Compound & Space group & Theory & V/N [Å^3/atom] \\
\hline
Nb2TaMo & Fm-3m & DFT (PBEsol) & 17 \\